First-principles data

a regular In-O bond near the interface of amorphous Al2O3 on amorphous InGaZnO4, 2.0 Å into the amorphous InGaZnO4 from interface 1, total charge 0, reaction: In-O + H2 → In-H + H-O
functional: RPBE + transition-state theory with a kT/h prefactor
remark: one path at one site in one model; the bonds that change differ from those named; not checked against measurements
log10 of the zero-point-corrected forward rate per second (at 125 °C): 3.6
log10 of the zero-point-corrected forward rate per second (at 400 °C): 7.6
log10 of the zero-point-corrected reverse rate per second (at 125 °C): -0.7
log10 of the zero-point-corrected reverse rate per second (at 400 °C): 5.1

Si_3≡Si• defect near the interface of the HfO$_{2}$/SiO$_{2}$/Si(001) stack, 0.6 Å into the Si from interface 4, the lower (001) face of Si against SiO2, total charge 0, reaction: Si-H → bare Si + H on a nearby anion
functional: HSE06 + transition-state theory with a kT/h prefactor
remark: one path at one site in one model; this method missed its lab check
log10 of the zero-point-corrected forward rate per second (at 125 °C): -16.0
log10 of the zero-point-corrected forward rate per second (at 400 °C): -4.0

a regular C-C bond near the interface of SiO2 on the polar faces of 4H-SiC (model 4), 1.1 Å into the 4H-SiC from interface 1, the Si face, (0001), of 4H-SiC against SiO2, total charge 0, reaction: C-C + HCl → C-Cl + H-C
functional: HISS + transition-state theory with a kT/h prefactor
remark: one path at one site in one model; more than one step, with one saddle converged; not checked against measurements
log10 of the zero-point-corrected forward rate per second (at 125 °C): -45.1
log10 of the zero-point-corrected forward rate per second (at 400 °C): -21.2
log10 of the zero-point-corrected reverse rate per second (at 125 °C): 9.9
log10 of the zero-point-corrected reverse rate per second (at 400 °C): 11.4

an O vacancy near the interface of amorphous SiO2 on amorphous InGaZnO4 (model 2), 6.6 Å into the amorphous InGaZnO4 from interface 1, total charge 0, reaction: the O vacancy + H2 → 2 H on its cations
functional: HISS + transition-state theory with a kT/h prefactor
remark: one path at one site in one model; not checked against measurements
log10 of the zero-point-corrected forward rate per second (at 125 °C): -2.6
log10 of the zero-point-corrected forward rate per second (at 400 °C): 4.0
log10 of the zero-point-corrected reverse rate per second (at 125 °C): -14.4
log10 of the zero-point-corrected reverse rate per second (at 400 °C): -3.0

an O vacancy near the interface of SiO2 on Si(001) (model 2), 1.4 Å into the Si from interface 1, total charge 0, reaction: Si-Si + HF → Si-F + H-Si
functional: HISS + transition-state theory with a kT/h prefactor
remark: one path at one site in one model; may include a change elsewhere in the stack; not checked against measurements
log10 of the zero-point-corrected forward rate per second (at 125 °C): -7.0
log10 of the zero-point-corrected forward rate per second (at 400 °C): 1.3
log10 of the zero-point-corrected reverse rate per second (at 125 °C): -13.3
log10 of the zero-point-corrected reverse rate per second (at 400 °C): -2.4

near-interface Si dangling bond with one Si–Si and two Si–O back bonds in a stack of SiO$_{2}$ on Si$_{0.75}$Ge$_{0.25}$(110) coherently strained to Si, 1.4 Å into the amorphous SiO2 from interface 1, total charge 0, reaction: Si• + H2 → Si-H + H
functional: r2SCAN + transition-state theory with a kT/h prefactor
remark: one path at one site in one model; the released atom ends up bonded, not free; the same calculation in HSE06 missed its lab check
log10 of the zero-point-corrected forward rate per second (at 125 °C): 3.7
log10 of the zero-point-corrected forward rate per second (at 400 °C): 7.7
log10 of the zero-point-corrected reverse rate per second (at 125 °C): 3.8
log10 of the zero-point-corrected reverse rate per second (at 400 °C): 7.8

Si dangling bond back-bonded to two N and one O near the Si$_{2}$N$_{2}$O/Si(001) interface, 3.5 Å into the amorphous Si2N2O from interface 1, total charge 0, reaction: Si-H + H2O → Si-OH + H2
functional: HSE06 + transition-state theory with a kT/h prefactor
remark: one path at one site in one model; not checked against measurements
log10 of the zero-point-corrected forward rate per second (at 125 °C): -6.6
log10 of the zero-point-corrected forward rate per second (at 400 °C): 1.6
log10 of the zero-point-corrected reverse rate per second (at 125 °C): -9.3
log10 of the zero-point-corrected reverse rate per second (at 400 °C): 0.0

oxygen vacancy (V_O) close to the interface between amorphous HfO$_{2}$ and amorphous In$_{2}$O$_{3}$, 5.4 Å into the amorphous HfO2 from interface 1, total charge +2, reaction: H in the O vacancy + H on a nearby anion → the vacancy + H2
functional: r2SCAN + transition-state theory with a kT/h prefactor
remark: one path at one site in one model; may include a change elsewhere in the stack; not checked against measurements
log10 of the zero-point-corrected forward rate per second (at 125 °C): -0.3
log10 of the zero-point-corrected forward rate per second (at 400 °C): 5.3
log10 of the zero-point-corrected reverse rate per second (at 125 °C): 5.3
log10 of the zero-point-corrected reverse rate per second (at 400 °C): 8.7